Computed values

ZrSi2 in Cmcm, -3% biaxial strain in the (001) plane by PET-OMat-S (machine-learned potential) (remark: without LO-TO splitting) -> highest zone-center phonon 425 cm⁻¹
Al3InAs4 in P-43m, at 1.5 GPa by r²SCAN (remark: without LO-TO splitting) -> highest zone-center phonon 376 cm⁻¹